Simulation summary

crystal & space group & functional & average QTAIM charge of Cu [e] & average QTAIM charge of As [e] & average QTAIM charge of S [e] \\
\hline
Cu$_{3}$AsS$_{4}$ & P$\bar{4}$3m, cubic & r2SCAN meta-GGA & 0.57 & 0.95 & -0.67 \\